At the PET-OMat-S (machine-learned potential) level, IrNiO₄ in P2/c shows a volume per atom of 10.7 Å³ per atom.
At the r²SCAN+rVV10 level, CePt₄In in F4̄3m shows a volume per atom of 18.2 Å³ per atom.
At the MACE-MPA-0 (machine-learned potential) level, NbCrPt₁₄ in P1̄ shows a volume per atom of 15.6 Å³ per atom.
At the HSE06 hybrid DFT level, CsAu₂F₇ in C2/c shows a volume per atom of 20.5 Å³ per atom.
At the PET-OMat-S (machine-learned potential) level, Ca₂SiTe₃Se in Amm2 shows a volume per atom of 33.1 Å³ per atom.
At the HSE06+D3 level, LaTlI in P3̄m1 shows a volume per atom of 37.4 Å³ per atom.
According to SevenNet-0 (machine-learned potential), MgY₂GeO₆ in R3̄ has a volume per atom of 11.4 Å³ per atom.
At the MACE-MPA-0 (machine-learned potential) level, BaGaGe in P-6m2 shows a volume per atom of 28.1 Å³ per atom.